Calculated properties

- ordered W0.6Mo0.4S1.4Se0.6 (Cm, no. 8), nitrogen-on-sulfur substitution (N_S) (site 5 of 7), substituted fraction x = 1/14: OFR2 theoretical widest gap near the Fermi level 0.644 eV, theoretical gap between filled and empty levels 0.000 eV
- GaO(010) surface (Immm, no. 71), film 6.0 angstroms in thickness: HISS (remark: doubtful: it includes the strain energy of another functional's geometry) surface energy 0.59 J/m²